Calculated properties

compound & symmetry & case & method & remark & result \\
\hline
In-site Hf near the a-HfO$_{2}$/a-In$_{2}$O$_{3}$ interface & - & distance to interface 1 = 1.2 Å, in a-In$_{2}$O$_{3}$, O coordination number 5 & TASK & one site in one model; shallow levels aren't counted & stable defect charge from VBM to CBM of amorphous In$_{2}$O$_{3}$ 1 e \\
Hf-site Mg near the a-HfO$_{2}$/a-InGaZn$_{4}$O$_{7}$ interface & - & distance to interface 1 = 0.7 Å, in a-HfO$_{2}$, O coordination number 5 & DFT-r2SCAN & one site in one model; involves a charge at which the stack's own anions bond to each other; not converged with the cell's size; the same calculation in HSE06 missed its lab check & effective correlation energy U_eff at charge state +1 -0.16 eV; effective correlation energy U_eff at charge state -1 -0.02 eV \\
B-Nb2O5 & C2/c & interstitial Fe, with the pure elements as reservoirs & DFT-HSE06 & a lower state may be missing; a hybrid suits this metal reservoir poorly; not checked against measurements & defect formation energy with E$_{F}$ halfway between the VBM and CBM -3.29 eV; defect charge state q (E$_{F}$ at midgap) 3 e; defect formation energy at the valence band maximum (q = +3) -9.41 eV; defect formation energy at the valence band maximum (q = +2) -6.81 eV; defect formation energy at the valence band maximum (q = +1) -3.06 eV; defect formation energy at the valence band maximum (q = 0) 0.96 eV \\
diamond(111), with one H on each top C atom, after adsorbing 2.3 HF per nm² & - & surface area of 0.88 nm² per cell & r2SCAN+rVV10 & a rebuilt layer, which a real surface needn't reach & N$_{broken}$ (back bonds, per cell) 1 \\
amorphous Ga2O3 & - & Ga atom (neighbours O at 1.86, 1.93, 1.95 and 2.04 Å; H at 1.64 Å; nearest metal Ga at 3.09 Å; 1.64 Å from the defect) at an O vacancy holding one H (charge -1; as H on metal; the missing O was bonded to 3 Ga; nearest metals Ga at 2.0 Å, Ga at 2.0 Å, Ga at 2.6 Å, Ga at 2.7 Å and Ga at 3.0 Å) & LAK on r2SCAN geometries & such values missed their lab check; a learned potential made the glass; metals trap two of the electrons & quadrupole interaction constant C_Q of the ⁷¹Ga nucleus -19.8 MHz; η (EFG) 0.67 \\
Si dangling bond (backed by two Si and one Ge) with N in place of the Si near the interface of SiO2 on Si0.5Ge0.5(001) strained to Si & - & 0.8 angstroms inside the Si$_{0.5}$Ge$_{0.5}$ from interface 2 & DFT-r2SCAN & one site in one model; shallow levels aren't counted & lowest-energy charge state over the entire Si$_{0.5}$Ge$_{0.5}$ bandgap 0.00 e \\
H⁺ dissociation from aqueous [Ta(C$_{2}$H$_{3}$O$_{2}$)(OH)$_{5}$]⁻ to form [TaO(C$_{2}$H$_{3}$O$_{2}$)(OH)$_{4}$]²⁻ & - & ligand, in any protonation state: acetate & ωB97M-V/C-PCM//B3LYP-D4 with no outer waters and a literature proton hydration energy & the same calculation in ωB97M-V/SMD missed its lab check & ionisation constant pKa at 25 °C 12.7 \\
cleavage of the Hf–O bond of the hafnium silicate cluster model Hf(OSiH$_{3}$)$_{2}$(OH)-OSiH$_{3}$ by HF$_{2}$⁻ in water & - & 3 additional explicit water molecules, 1 M etchant, pathway in which the metal first binds the incoming group & PBE0-D3(BJ)/SMD//B3LYP-D4 & this method missed its lab check; the change with temperature is unreliable; the metal has fewer neighbors than in many solids, so may react far more easily than its film; the metal may hold too few waters; ωB97M-V's barriers on metals are below measured ones; forms with a further bridge, which can be much lower, were left out & per-bond log10 TST rate (rate in s⁻¹) for 1 M etchant at T = 80 °C 4.2 \\
dissociation step Al(CH$_{3}$CH(CH$_{2}$)CH$_{3}$)F$_{2}$_ads → Al(CH$_{3}$CH(CH$_{2}$)CH$_{3}$)F_ads + F_ads at the Al-terminated (10$\bar{1}$1) facet of Ni$_{2}$Al$_{3}$ & - & - & r2SCAN+rVV10//rev-vdW-DF2 & the same calculation in rev-vdW-DF2 missed its lab check & E$_{a}$ from the adsorbed reactant 0.74 eV; TS energy vs. gas-phase reactant -1.94 eV \\
monolayer WSe$_{2}$ & - & one impact of a neutral 50 eV Ar atom, normal incidence, aimed at a point 0.1 Å from the middle of the widest gap between the top atoms, trajectory passing 1.81 Å and 1.94 Å from two topmost Se atoms, slab at 0 K, at peak force on the projectile & r2SCAN+rVV10 on r2SCAN geometries & not checked against measurements; one trajectory, not a mean & potential energy change ΔE$_{pot}$ from the resting slab and far-off projectile 14.75 eV \\
H in place of one Si atom in the top plane of the Si/Ti-terminated TiSi(210) surface & - & axes b < c < a, H sits at the side of the vacancy, whose formation is included & rev-vdW-DF2 & - & z(H) − z(top atoms of clean surface) 0.34 Å; off-centre displacement of the hydrogen atom 1.35 Å; nearest-neighbor H–Ti distance 1.90 Å; AIM atomic charge q_H -0.59 e; maximum atomic displacement d$_{max}$ in the host 0.14 Å \\
freestanding monolayer h-BN with Fe substituted at the N site & - & - & dielectric-dependent range-separated hybrid r2SCAN & the conduction band edge is a weakly bound state; such values missed their lab check & (+2/+1) double donor level below the conduction band 7.76 eV; (+1/0) donor level below the conduction band 4.65 eV; (0/-1) acceptor level below the conduction band 1.90 eV \\
amorphous In-Ga-Zn-O (In:Ga:Zn = 1:1:4) & - & O atom (of those within 4 Å) whose 1s level changes most at an O vacancy (charge +2) & r2SCAN with a full core hole & such values missed their lab check; a learned potential made the glass; some sites include a lasting rearrangement of the glass & normalized first moment of the O K-edge absorption spectrum over 528–548 eV (1 eV broadening, calibrated to the measured ZnO peak, 5-site average for O bound to 1 In, 1 Ga and 1 Zn) 538.47 eV; centroid of the O K-edge X-ray absorption spectrum between 528 and 548 eV, broadened by 1 eV, aligned to the experimental peak of ZnO and averaged over the 4 sites where O is coordinated by 4 Zn 538.54 eV; average defect-induced shift in the oxygen K-edge absorption onset over 24 sites, each referenced to the same atom without the defect -0.12 eV; shift of the O K-edge absorption threshold with respect to the same atom in the absence of the defect, minimum across 24 sites -0.99 eV; shift of the O K-edge absorption threshold with respect to the same atom in the absence of the defect, maximum across 24 sites 0.67 eV; standard deviation (1σ) of the O K-edge absorption onset shift over 24 sites 0.46 eV \\
NaTaO$_{3}$ perovskite & - & epitaxial (111) film, +2% in-plane biaxial strain, P21/c symmetry, axes a$_{pc}$ ≤ b$_{pc}$ ≤ c$_{pc}$ & PBEsol on r2SCAN+rVV10 geometries & this method missed its lab check & a-axis high-frequency permittivity ε$_{∞}$ 5.31; high-frequency dielectric constant along b 5.31; high-frequency dielectric constant along c 5.32 \\
gaseous HfS & - & name: hafnium monosulfide & G0W0@ωB97X-D3(BJ)//ωB97X-D3(BJ) & not checked against measurements & E$_{B}$ of occupied level 1 (numbered from the HOMO, degenerate levels grouped) 7.6 eV; E$_{B}$ of occupied level 2 (numbered from the HOMO, degenerate levels grouped) 9.6 eV; E$_{B}$ of occupied level 3 (numbered from the HOMO, degenerate levels grouped) 10.4 eV; E$_{B}$ of occupied level 4 (numbered from the HOMO, degenerate levels grouped) 19.5 eV \\
clean Mo(110) & - & surface Mo atom (bonded to 10 Mo, and to I of the adsorbate; level with the adsorbate-free surface's top heavy atom; one of 8 alike) beside reacted TiI4 (split into I3Ti (on Mo) and I (on Mo)), at a coverage of 0.89/nm² & r2SCAN+rVV10 & other products may be lower & Mo-Mo bond length (min) 2.63 Å; max. Mo-Mo bond distance 3.17 Å; distance from surface Mo to the bonded I atom of the adsorbate 3.12 Å \\